| crystal | case | theory | remark | ⁷¹Ga NMR quadrupolar coupling parameter C_Q [MHz] |
|---|---|---|---|---|
| amorphous phase of InGaZnO4 (270 K/ps quench) | Ga atom (bonded to 4 O; to 5 O without the defect; 3.42 Å from the defect) at an O vacancy holding two H (charge +2; as one H on metal and a hydroxyl; the missing O was bonded to 1 In, 1 Ga and 2 Zn; nearest metals Ga at 1.8 Å, In at 2.1 Å, Zn at 2.4 Å, Zn at 2.5 Å and In at 3.5 Å) | LAK on r2SCAN geometries | such values missed their lab check; a learned potential made the glass; the sign means little, as η is near 1 | -21.4 |